Ga₄AlP₂N₂Sb (space group Imm2) | DFT-r2SCAN | average distance from N to its 4 nearest neighbors 2.019 Å
Li₂GaAlSe₂S₂ (space group C2), at the lattice parameters of Li₂InAlSe₂S₂ | DFT-PBEsol | minimum optical phonon frequency ω_min at the Γ point (imaginary modes negative) 93.82 1/cm
SrAl₂Ge₂O₈ (space group P3̄) | SCAN | electron effective mass m* 0.44 mₑ
Ag₃TiF₇ (space group R3m) | DFT-r2SCAN | static dielectric constant ε0 9.2